RbCuMnSe$_2$ [I-4m2, #119] by r2SCAN → resultant moment per magnetic site with spin orientations relaxed 0.00 μ_B